Calculated properties

[DD-PBE0 on HSE06 geometries] diamond cubic Si (space group Fd-3m), Fe–Al complex (Fe_i–Al_Si), charge +1, spin 2, about Cs symmetry, nucleus: Si with 3 Si at 2.35 to 2.36 Å, 1 Al at 2.46 Å and 1 Fe at 2.80 Å, 2.8 Å from the atom with the most spin (remark: the isotropic part lacks core polarization): isotropic ²⁹Si hyperfine parameter A_iso = -9.51 MHz, axial spin-dipolar term b of the ²⁹Si A-tensor (A∥ = a_iso + 2b) = -0.97 MHz
[HSE06] 4H-SiC, H–H complex (H_i–H_i), 4H polytype, charge -1, spin 1/2, about C1 symmetry, nucleus: Si with 4 C at 1.89 to 1.90 Å and 1 H at 1.90 Å, 1.9 Å from the atom with the most spin (remark: this charge is never the stable one; the isotropic part lacks core polarization): isotropic ²⁹Si hyperfine parameter A_iso = -43.1 MHz, axial spin-dipolar term b of the ²⁹Si A-tensor (A∥ = a_iso + 2b) = 1.01 MHz